Calculated properties

Q: What does PBEsol give for Zr2PN in P4/mmm (remark: doubtful: the cell and its end members may not have kept one structure)?
A: The energy of mixing from ZrP and ZrN in the Fm-3m structure is 385.6 meV/atom.